C_O defect near the interface between amorphous Al2O3 and the amorphous InGaZnO4 beneath it, 0.1 Å into the amorphous InGaZnO4 from interface 2 / HSE06 (remark: one site in one model; one charge is only metastable; this method missed its lab check) / thermodynamic transition level ε(0/-1) relative to the valence band maximum of amorphous InGaZnO4 3.80 eV
O vacancy decorated with NH near the interface of amorphous SiO2 on amorphous InGaZnO4, 2.2 Å into the amorphous InGaZnO4 from interface 1 / r²SCAN (remark: one site in one model; one charge is only metastable; the glass itself may hold the carrier; the same calculation in HSE06 missed its lab check) / thermodynamic transition level ε(+1/0) relative to the valence band maximum of amorphous InGaZnO4 -0.02 eV
C on O's site near the interface of amorphous HfO2 on amorphous InGaZnO4, 3.1 Å into the amorphous InGaZnO4 from interface 1 / HSE06 (remark: one site in one model; one charge is only metastable; includes a wider rearrangement of the stack; this method missed its lab check) / thermodynamic transition level ε(0/-1) relative to the valence band maximum of amorphous InGaZnO4 3.69 eV